Task: estimate the LDA result for the (100) face of AlTi₃ (I4/mmm) (7.9 Å thick film).
Answer: electron work function 4.16 eV